compound & case & functional & remark & core-level Ru 3d5/2 binding energy (from the Fermi level, calibrated to one measured line) [eV] & core-level Ru 3d5/2 binding-energy shift (relative to the substrate's own line) [eV] \\
\hline
bare Ru(0001) & surface Ru atom (bonded to H and 9 Ru; level with the adsorbate-free surface's top heavy atom; one of 6 alike) beside reacted AsH3 (split into As (on Ru) and 3 × H (on Ru)), coverage 0.99 per nm² & RPBE ΔSCF on r2SCAN+rVV10 geometries & its lab check passed, but had no case like this; other products may be lower & 279.70 & -0.29 \\